Crystal & Space group & Method & Result \\
\hline
tetragonal SrGeSSe & #123 & MS0 & formation energy per atom -1.08 eV atom⁻¹ \\
tetragonal AgCu$_2$Al & #119 & PBEsol & second-order elastic constant C$_{13}$ 118.6 GPa; second-order elastic constant C$_{33}$ 175.4 GPa; second-order elastic constant C$_{44}$ 67.00 GPa; direction-averaged Drude plasma frequency 8.344 eV; Drude plasma frequency for light polarized in the basal plane 8.600 eV; c-axis Drude plasma frequency 7.806 eV \\
monoclinic Zr$_4$V$_3$CrGe$_4$ & #12 & r2SCAN+rVV10 & formation energy per atom -0.70 eV atom⁻¹ \\
orthorhombic MgCd$_3$S$_2$Se$_2$ & #42 & r2SCAN+D4 & low-frequency dielectric constant 8.5 \\